First-principles data

We ran optB88-vdW on Sn₂Ru (I4/mcm) and found that its density of states within about 0.4 eV of the Fermi energy is 0.654 states/eV per atom. When the point defect Sb_Se (site 6 of 7) in Hf₄Se₇Te (P3m1) (on 1 of 21 sublattice sites) is calculated with rev-vdW-DF2, the density of states within about 0.4 eV of the Fermi energy is 0.222 states/eV per atom. We ran r²SCAN on Li substituting for Rh in L12 TaRh3 (Pm-3m) (1 in 24) and found that its density of states within about 0.4 eV of the Fermi energy is 0.587 states/eV per atom. When the neutral point defect V_Sc in In₈NiSc₂ (P4/mmm) (calculated in a cell of 33 atoms) is calculated with HISS, the density of states within about 0.4 eV of the Fermi energy is 0.318 states/eV per atom. We ran HSE on the neutral point defect Ir_La in Al₆IrLa (P4/mmm) (calculated in a cell of 32 atoms) and found that its density of states within about 0.4 eV of the Fermi energy is 0.356 states/eV per atom. We ran r²SCAN on Ga₆Co₅Mn (Immm) and found that its density of states within about 0.4 eV of the Fermi energy is 0.455 states/eV per atom, its spin polarization near the Fermi level is -0.25 % and its maximum site-projected spin moment is 3.396 μB. When Mo₄Ti₂Si₅ (C2/c) is calculated with GGA-PBEsol (remark: doubtful: it relaxed to a cell whose proportions differ from the given one's by over 8%), the density of states within about 0.4 eV of the Fermi energy is 0.636 states/eV per atom. When Fe₃ZrB₂ (P6/mmm) is calculated with MS-B86bl, the density of states within about 0.4 eV of the Fermi energy is 0.629 states/eV per atom, the spin polarization near the Fermi level is -38.93 % and the maximum site-projected spin moment is 1.039 μB. We ran r²SCAN on the point defect Ge_Al in Al₂Pt₃Sr (P6/mmm) (on 1 of 12 sublattice sites) and found that its density of states within about 0.4 eV of the Fermi energy is 0.283 states/eV per atom. When the neutral point defect Pt_Ti (14-fold site) in Sn₂PtTi₆ (P-62m) (calculated in a cell of 27 atoms) is calculated with HLE17, the density of states within about 0.4 eV of the Fermi energy is 1.293 states/eV per atom. We ran GGA-PBEsol on Ga substituting for Sn (10-fold site) in Pt2Sn3 (P63/mmc) (4.17% Ga) (remark: doubtful: differences from other cells or methods may come from unequal k-meshes, smearings or other settings) and found that its density of states within about 0.4 eV of the Fermi energy is 0.321 states/eV per atom. We ran optB86b-vdW on Sc4BiAs2 (P21/m) and found that its density of states within about 0.4 eV of the Fermi energy is 0.658 states/eV per atom.